Computed values

According to r2SCAN, Ni4SiGe3 (space group Pm) (biaxial ε_∥ = -0.8%, (100) plane) has an average DOS within approximately ±0.2 eV of the Fermi level of 0.272 states/eV per atom.